DFT results

We ran PBEsol on tetragonal InGaAlBAs₄ [I4̄, No. 82] and found that its V/N is 21.2 Å3/atom.